Calculated properties

ordered Cd0.5Zn0.5O(110) (Cmc21), film thickness 9.1 Å
functional: WC
remark: doubtful: the cells may differ in a second way, such as a distortion that only some of them made, so their differences needn't come from the stated change
ionization potential: 5.35 eV

BiIn3S6 (P21/m), (010) surface, 5.8 Å film
functional: HISS+SOC
ionization potential: 6.44 eV

In2AlP3(010) (Cm), film thickness 6.1 Å
functional: HSE12
ionization potential: 5.95 eV

ordered GaP0.5As0.5(010) (P21/m), film thickness 9.8 Å
functional: hybrid DFT (HSE06)
ionization potential: 5.34 eV

Zn2HfO4(010) (Pbam), film thickness 9.6 Å
functional: TASK
ionization potential: 5.85 eV

CaScCuSe3(001) (P21/m), film thickness 16.9 Å
functional: hybrid DFT (HSE06)
ionization potential: 5.50 eV

lanthanum yttrium oxide (LaYO3) (R-3), (10-11) surface plane, film thickness 9.8 Å
functional: SG4
ionization potential: 3.93 eV

wolframite-type gallium tantalate(001), film thickness 5.0 Å
functional: DFT (LDA)
ionization potential: 7.13 eV

KZn4P3(11-20) (R-3m), film thickness 8.0 Å
functional: hybrid DFT (HSE06)
ionization potential: 4.66 eV

RbGaPH(11-20) (P3m1), film thickness 3.9 Å
functional: r2SCAN+D3(BJ)
ionization potential: 3.53 eV

La2CoPtO6(010) (P21/c), film thickness 8.7 Å
functional: DFT (r2SCAN)
ionization potential: 5.04 eV

SrMgZn2F8 (Cmmm), (100) surface, 10.1 Å film
functional: r2SCAN+D3(BJ)
ionization potential: 8.69 eV